{"formula": "AlGaZnF6", "sg": "P312", "xc": "r2SCAN", "remark": "signs depend on the cell's orientation", "ionic contribution to the Pockels coefficient r41 [pm/V]": -0.89, "ionic contribution to the Pockels coefficient r22 [pm/V]": -0.38}
{"formula": "AgAuSn4", "sg": "I-4m2", "xc": "r2SCAN", "zz component of the Ag electric-field-gradient tensor in its principal axis system [×10²¹ V/m²]": -1.88, "zz component of the Au electric-field-gradient tensor in its principal axis system [×10²¹ V/m²]": -7.37, "asymmetry parameter of the electric field gradient at Au": 0.00, "absolute value of the nuclear quadrupole coupling constant of gold [MHz]": 97.5, "highest NQR transition frequency for Au [MHz]": 48.7}
{"formula": "CuRh2Ni", "sg": "I-4m2", "xc": "r²SCAN + SOC", "m_orb(Ni) for M ∥ [0.22 0 1] [μB]": 0.037, "Ni orbital moment for magnetization along the b axis [μB]": 0.026}
{"formula": "Hf2PtZn", "sg": "P4/mmm", "xc": "r2SCAN", "zz component of the Hf electric-field-gradient tensor in its principal axis system [×10²¹ V/m²]": -2.49, "absolute value of the nuclear quadrupole coupling constant of hafnium [MHz]": 203, "highest NQR transition frequency for Hf [MHz]": 43.5, "zz component of the Pt electric-field-gradient tensor in its principal axis system [×10²¹ V/m²]": -18.0, "asymmetry parameter of the electric field gradient at Pt": 0.00}
{"formula": "CdZn4Te4Se", "sg": "Imm2", "xc": "r²SCAN+rVV10 and r²SCAN", "m* (hole polaron) [m₀]": 0.41}
{"formula": "ZrBaN2", "sg": "P4/nmm", "xc": "r²SCAN + SOC", "thermoelectric power of the undoped crystal at 600 K [μV K⁻¹]": -480}
{"formula": "AgPtBa", "sg": "P-6m2", "xc": "r2SCAN", "zz component of the Pt electric-field-gradient tensor in its principal axis system [×10²¹ V/m²]": 18.3, "asymmetry parameter of the electric field gradient at Pt": 0.00}
{"formula": "Pt2RuY3", "sg": "P4/mmm", "xc": "r2SCAN", "zz component of the Pt electric-field-gradient tensor in its principal axis system [×10²¹ V/m²]": -5.68, "asymmetry parameter of the electric field gradient at Pt": 0.00}